First-principles data

## (101)-oriented alpha-cristobalite SiO2 with 4.9 Q3 Si-OH surface sites per nm², band of the bend of CH bonded to two C and Hf (mixed with the C-C stretch of CH bonded to two C and Hf; the highest in wavenumber of 5 such; 4 modes per cell) at the reacting site after the step O-Hf(C5H5)2Cl* + H2O → O-Hf(C5H5)2(OH)* + HCl (earlier: HfCp2Cl2 binds at O-H and loses Cl as HCl), computational cell 1.6 nm² in area
DFT-PBEsol results
remark: not checked against measurements; another conformer than in r2SCAN+rVV10; the product may have lower forms
out-of-plane IR intensity per cell: 2.7 km/mol